Computed values

r2SCAN+rVV10 predicts that a neutral Te vacancy in NaSn2Te3 (C2/m) has a change of the net moment by a vacancy of 0.00 μB. r2SCAN predicts that a neutral In vacancy in InSiS3 (P-31m) has a change of the net moment by a vacancy of 1 μB. r2SCAN gives a neutral zinc vacancy (VZn) in orthorhombic HfPtZn (Cmcm) a change of the net moment by a vacancy of 0.00 μB. r2SCAN predicts that a neutral nitrogen vacancy (VN) in tetragonal Y₄TaN₅ (I4) has a change of the net moment by a vacancy of 0.00 μB. r2SCAN predicts that a neutral sulfur vacancy (VS) in monoclinic Tl₂Pt₅S₆ (P2₁/c) has a change of the net moment by a vacancy of 0.00 μB. r2SCAN+rVV10 predicts that a neutral Zn vacancy in CdZn4Se4S (I-4) has a change of the net moment by a vacancy of 0.00 μB. r2SCAN gives a neutral palladium vacancy (VPd) in tetragonal Pd₃Cu (I4/mmm) a change of the net moment by a vacancy of -1.92 μB. r2SCAN+U gives a neutral vanadium vacancy (Vac_V) in CrVO4-type vanadium(III) phosphate (Cmcm) a change of the net moment by a vacancy of 1 μB. r2SCAN+rVV10 gives a neutral S vacancy in CuGaGeS4 (I-4) a change of the net moment by a vacancy of 0.00 μB. r2SCAN+rVV10 gives a neutral calcium vacancy (VCa) in orthorhombic RbCaBr₃ (rubidium calcium bromide) (Pnma) a change of the net moment by a vacancy of 0.00 μB. r2SCAN predicts that a neutral O vacancy in Ni4Nb2O9 (Pbcn) has a change of the net moment by a vacancy of 0.00 μB. r2SCAN+rVV10 predicts that a neutral As vacancy in Pb2As2Te5 (P-3m1) has a change of the net moment by a vacancy of 0.00 μB. r2SCAN predicts that a neutral nitrogen vacancy (VN) in cubic Ti₃NiAl₂N (Fd3̄m) has a change of the net moment by a vacancy of 0.00 μB. r2SCAN+rVV10 predicts that a neutral silver vacancy (VAg) in triclinic Ag₂HgGeTeSe₃ (P1) has a change of the net moment by a vacancy of 0.00 μB. r2SCAN+U predicts that a neutral oxygen vacancy (VO) in cubic Ni₄TiGeO₈ (F4̄3m) has a change of the net moment by a vacancy of 0.00 μB. r2SCAN predicts that a neutral nitrogen vacancy (VN) in cubic Zr₄Fe₂N (Fd3̄m) has a change of the net moment by a vacancy of 0.33 μB. r2SCAN predicts that a neutral nitrogen vacancy (VN) in orthorhombic LaTi₂N₂ (Immm) has a change of the net moment by a vacancy of 0.55 μB. r2SCAN+rVV10 predicts that a neutral silver vacancy (VAg) in tetragonal AgCuZnGeTe₄ (I4̄) has a change of the net moment by a vacancy of 0.00 μB. r2SCAN+U gives a neutral vanadium vacancy (Vac_V) in cubic TiV₂O₇ (Pa3̄) a change of the net moment by a vacancy of 1 μB. r2SCAN predicts that a neutral O vacancy in zircon-type LuVO4 (I41/amd) has a change of the net moment by a vacancy of 0.00 μB. r2SCAN+rVV10 predicts that a neutral Se vacancy in PdSnSe (P213) has a change of the net moment by a vacancy of 0.00 μB. r2SCAN gives a neutral Bi vacancy in Au2InBi (Pm) a change of the net moment by a vacancy of 0.00 μB. r2SCAN gives a neutral sulfur vacancy (VS) in orthorhombic AcTe₂S (Cmcm) a change of the net moment by a vacancy of 0.00 μB. r2SCAN predicts that a neutral nitrogen vacancy (VN) in orthorhombic Mg₂PN₃ (Cmc2₁) has a change of the net moment by a vacancy of 1 μB. r2SCAN predicts that a neutral oxygen vacancy (VO) in tetragonal KAgO (I4/mmm) has a change of the net moment by a vacancy of 0.00 μB. r2SCAN predicts that a neutral Ni vacancy in NiSO4 (Cmcm) has a change of the net moment by a vacancy of 2.68 μB. r2SCAN+U gives a neutral oxygen vacancy (VO) in monoclinic La₃CrTi₃O₁₂ (Pm) a change of the net moment by a vacancy of 0.89 μB. r2SCAN predicts that a neutral tungsten vacancy (VW) in monoclinic K₂W₂O₇ (potassium ditungstate) (P2₁/c) has a change of the net moment by a vacancy of 2 μB. r2SCAN+U predicts that a neutral molybdenum vacancy (VMo) in orthorhombic MoO₂ (molybdenum dioxide) (Pnma) has a change of the net moment by a vacancy of -6 μB. r2SCAN predicts that a neutral chromium vacancy (VCr) in orthorhombic BaCr₂O₄ (Pmmn) has a change of the net moment by a vacancy of 4 μB. r2SCAN gives a neutral O vacancy in Mg3RuO6 (R-3) a change of the net moment by a vacancy of 2 μB. r2SCAN+rVV10 predicts that a neutral copper vacancy (VCu) in tetragonal CuAlTe₂ (copper aluminum telluride) (I4̄2d) has a change of the net moment by a vacancy of 0.00 μB.